Computed values

amorphous SiO2 with 4.1 OH per nm², reaction [C8H18O3P]* + Ru(tmm)(CO)3 → [C8H18O3P]Ru(tmm)(CO)2* + CO (Ru(tmm)(CO)3 = tricarbonyl(trimethylenemethane)ruthenium) at a full inhibitor layer of octylphosphonic acid (bound by OctPO3H2 + OH* → PC8H18O3* + H2O; 4.1 per nm²), 1.45 nm² cell / ωB97M-V//r2SCAN+rVV10 (remark: not checked against measurements; from a constrained structure, not a true saddle; one patch of a glass that a learned potential made; the slab has a lower form) / transition-state energy (relative to the separated reactants): 3.77 eV / activation barrier (from the adsorbed state): 4.44 eV